First-principles data

LDA (VWN) predicts that monoclinic Ag1 Hg1 In2 Pd4 Sc8 (P2/m) (remark: doubtful: it includes the strain energy of another functional's geometry) has a ΔH_mix relative to Sc4Pd2AgIn (R-3m) and Sc4Pd2HgIn (R-3m) of 0.191 meV/atom.